Computed values

* NbMoCu3Al3 in Pmm2, -2.4% uniaxial strain along [001]: r2SCAN longest Al bond length in the first coordination shell 2.909 angstrom, average transverse strain 0.878 %
* Mn2Co3Al in Cmmm, uniaxial strain ∥ [001]: +1%: optPBE-vdW electronic density of states near the Fermi level (within about 0.2 eV) 0.429 states/eV per atom, spin polarization near EF 88.59 %, highest spin moment of any atom 2.656 Bohr magnetons
* Cu2SiSe3 in Cmc21: WC (remark: doubtful: it includes the strain energy of another functional's geometry) ΔEf -0.17 eV/atom
* K3SbO4 in P-43n, -4.5% isotropic strain within the (001) plane: HSE06 crystallographic density Dx 3.208 g/cm^3, mean nearest-neighbour distance 2.143 angstrom, shortest center-to-vertex distance in the K coordination polyhedron 2.575 angstrom, longest K bond length in the first coordination shell 2.723 angstrom, perpendicular strain ε⊥ along the (001) normal 2.695 %